gaseous TaOBr2, name: dibromooxotantalum | PBE0-D3(BJ)//ωB97X-D3(BJ) (remark: not checked against measurements) | VIE 8.93 eV | ionization energy (adiabatic) 8.44 eV | vertical electron affinity EA_v 1.76 eV | adiabatic EA 1.85 eV | anion vertical detachment energy 1.95 eV
gaseous SiMe2(NHSiMe3), name: dimethyl(trimethylsilylamido)silicon | r2SCAN-D4//ωB97X-D3(BJ) (remark: not checked against measurements) | VIE 6.61 eV | ionization energy (adiabatic) 5.52 eV | vertical electron affinity EA_v 0.08 eV | adiabatic EA 0.84 eV | anion vertical detachment energy 1.59 eV
gaseous SiMe3(nBu), name: butyltrimethylsilane | ωB97M-V//ωB97X-D3(BJ) (remark: not checked against measurements) | VIE 9.74 eV | ionization energy (adiabatic) 8.73 eV
gaseous C2Cl4, name: tetrachloroethylene | B2GP-PLYP-D3(BJ)//ωB97X-D3(BJ) | VIE 9.36 eV | ionization energy (adiabatic) 9.08 eV | adiabatic EA 0.59 eV
gaseous InH2(NMe2), name: (dimethylamido)dihydridoindium | CCSD(T)//ωB97X-D3(BJ) (remark: not checked against measurements) | VIE 7.96 eV | ionization energy (adiabatic) 7.49 eV | adiabatic EA 0.44 eV | anion vertical detachment energy 1.12 eV
gaseous Pt(CO)2(PF3), name: dicarbonyl(trifluorophosphine)platinum | B2GP-PLYP-D3(BJ)//ωB97X-D3(BJ) (remark: not checked against measurements) | VIE 9.45 eV | ionization energy (adiabatic) 8.49 eV | vertical electron affinity EA_v 1.18 eV | adiabatic EA 1.48 eV | anion vertical detachment energy 1.64 eV
gaseous SiMe2(NiPr2), name: (diisopropylamido)dimethylsilicon | B2GP-PLYP-D3(BJ)//ωB97X-D3(BJ) (remark: not checked against measurements) | VIE 6.10 eV | ionization energy (adiabatic) 5.14 eV | vertical electron affinity EA_v 0.06 eV | adiabatic EA 0.85 eV | anion vertical detachment energy 1.50 eV
gaseous VO2Cl, name: chlorodioxovanadium | B2GP-PLYP-D3(BJ)//ωB97X-D3(BJ) (remark: not checked against measurements; the double hybrid and the other functionals disagree; spin-contaminated) | VIE 12.66 eV | ionization energy (adiabatic) 12.13 eV
gaseous Ta(OEt), name: ethoxotantalum | B2GP-PLYP-D3(BJ)//ωB97X-D3(BJ) (remark: not checked against measurements; spin-contaminated) | VIE 6.44 eV | adiabatic EA 0.25 eV | anion vertical detachment energy 0.37 eV
gaseous SF4Br, name: bromotetrafluorosulfur | PBE0-D3(BJ)//ωB97X-D3(BJ) (remark: not checked against measurements; a species has a lower, rearranged form; the neutral has a lower form) | VIE 11.07 eV | adiabatic ionization energy (cation is a weakly bound complex of fragments) 8.83 eV | vertical electron affinity EA_v 2.40 eV | adiabatic EA 4.69 eV
gaseous AlCl(NHtBu), name: (tert-butylamido)chloroaluminium | ωB97M-V//ωB97X-D3(BJ) (remark: not checked against measurements) | VIE 7.80 eV | AIE (cation rearranges) 6.41 eV | vertical electron affinity EA_v 1.29 eV | adiabatic EA 1.82 eV | anion vertical detachment energy 2.25 eV
gaseous AlMe2(iBu), name: isobutyldimethylaluminium | r2SCAN-D4//ωB97X-D3(BJ) (remark: this method's mean absolute error is over its lab check's limit) | VIE 8.67 eV
gaseous Rh(NH2)(chd), name: amido(1,3-cyclohexadiene)rhodium | r2SCAN-D4//ωB97X-D3(BJ) (remark: not checked against measurements) | VIE 7.28 eV | ionization energy (adiabatic) 7.01 eV | adiabatic EA 0.29 eV | anion vertical detachment energy 0.70 eV
gaseous PCl2(NEtMe), name: dichloro(ethylmethylamino)phosphine | CCSD(T)//ωB97X-D3(BJ) (remark: not checked against measurements) | VIE 9.32 eV | adiabatic EA 0.77 eV | anion vertical detachment energy 3.04 eV
gaseous BH2(tBu), name: (tert-butyl)borane | B2GP-PLYP-D3(BJ)//ωB97X-D3(BJ) | VIE 10.32 eV
gaseous SiMe3(iBu), name: isobutyltrimethylsilane | ωB97M-V//ωB97X-D3(BJ) (remark: not checked against measurements) | VIE 9.77 eV | ionization energy (adiabatic) 8.73 eV
gaseous ZnMe(OCH2CF3), name: methyl(2,2,2-trifluoroethoxo)zinc | r2SCAN-D4//ωB97X-D3(BJ) (remark: not checked against measurements) | VIE 9.75 eV | ionization energy (adiabatic) 9.48 eV | adiabatic EA 0.26 eV | anion vertical detachment energy 1.33 eV
gaseous NClBr2, name: dibromochloroamine | r2SCAN-D4//ωB97X-D3(BJ) (remark: this method's mean absolute error is over its lab check's limit) | VIE 9.65 eV
gaseous SiF2(OSiH3), name: difluoro(siloxo)silicon | PBE0-D3(BJ)//ωB97X-D3(BJ) (remark: not checked against measurements) | VIE 9.65 eV | ionization energy (adiabatic) 7.97 eV | vertical electron affinity EA_v 1.26 eV | adiabatic EA 2.12 eV | anion vertical detachment energy 3.14 eV
gaseous Li(OH), name: hydroxolithium | ωB97M-V//ωB97X-D3(BJ) (remark: not checked against measurements) | VIE 9.22 eV | ionization energy (adiabatic) 8.75 eV | vertical electron affinity EA_v 0.02 eV
gaseous Sc(NCO)3, name: tris(isocyanato)scandium | PBE0-D3(BJ)//ωB97X-D3(BJ) (remark: not checked against measurements) | VIE 10.25 eV | ionization energy (adiabatic) 10.16 eV | vertical electron affinity EA_v 1.60 eV | adiabatic EA 1.89 eV | anion vertical detachment energy 2.36 eV
gaseous SeMe(CF3), name: methyl(trifluoromethyl)selenium | ωB97M-V//ωB97X-D3(BJ) | VIE 9.42 eV
gaseous FeOBr, name: bromooxoiron | r2SCAN-D4//ωB97X-D3(BJ) (remark: not checked against measurements) | VIE 10.29 eV | vertical electron affinity EA_v 2.46 eV | adiabatic EA 2.51 eV | anion vertical detachment energy 2.62 eV
gaseous ZrF(OH), name: fluoro(hydroxo)zirconium | ωB97M-V//ωB97X-D3(BJ) (remark: not checked against measurements; a ground state's spin is unsure; not a one-electron transition, so may not be a spectrum's first strong band) | VIE 6.75 eV
gaseous Ni(CO)2(PMe3), name: dicarbonyl(trimethylphosphine)nickel | B2GP-PLYP-D3(BJ)//ωB97X-D3(BJ) (remark: not checked against measurements; the double hybrid and the other functionals disagree) | VIE 8.83 eV | ionization energy (adiabatic) 8.33 eV
gaseous HfH3(SH), name: trihydrido(sulfanyl)hafnium | PBE0-D3(BJ)//ωB97X-D3(BJ) (remark: not checked against measurements) | VIE 10.18 eV | AIE (cation rearranges) 8.69 eV | vertical electron affinity EA_v 0.46 eV | adiabatic EA 0.79 eV | anion vertical detachment energy 1.14 eV
gaseous GeH3(iPr), name: isopropylgermane | ωB97M-V//ωB97X-D3(BJ) (remark: not checked against measurements) | VIE 10.02 eV | ionization energy (adiabatic) 8.96 eV
gaseous CaBr2, name: calcium dibromide | CCSD(T)//ωB97X-D3(BJ) (remark: not checked against measurements) | VIE 10.24 eV | ionization energy (adiabatic) 9.30 eV | vertical electron affinity EA_v 0.94 eV | adiabatic EA 1.16 eV | anion vertical detachment energy 1.42 eV
gaseous Hf(NH2)3, name: triamidohafnium | r2SCAN-D4//ωB97X-D3(BJ) (remark: not checked against measurements) | VIE 6.02 eV | ionization energy (adiabatic) 5.83 eV | vertical electron affinity EA_v 0.00 eV | adiabatic EA 0.08 eV | anion vertical detachment energy 0.29 eV
gaseous MoCl2(OMe), name: dichloro(methoxo)molybdenum | r2SCAN-D4//ωB97X-D3(BJ) (remark: not checked against measurements) | VIE 8.41 eV | ionization energy (adiabatic) 7.81 eV | vertical electron affinity EA_v 0.91 eV | adiabatic EA 1.57 eV | anion vertical detachment energy 2.52 eV
gaseous ZrH2F, name: fluorodihydridozirconium | B2GP-PLYP-D3(BJ)//ωB97X-D3(BJ) (remark: not checked against measurements) | VIE 7.86 eV | ionization energy (adiabatic) 7.54 eV
gaseous SnMe(NH2)3, name: triamido(methyl)tin | r2SCAN-D4//ωB97X-D3(BJ) (remark: not checked against measurements) | VIE 8.27 eV | ionization energy (adiabatic) 7.85 eV